Calculated properties

ωB97M-V//r2SCAN+rVV10 predicts that the reaction Al* + F* + SiBr4(g) → AlBr* + SiFBr3(g) at a top Al atom (originally bonded to 3 F and 3 O) on fluorine-passivated α-Al2O3(0001) with 10.2 fluorine atoms per nm² (in a rebuilt form of the surface, 1.37 nm² cell) (remark: not checked against measurements; the starting site has a lower form; the surface has many rebuilt forms, and lower ones may exist) has a ΔE_rxn for the ligand-uptake step of -0.30 eV.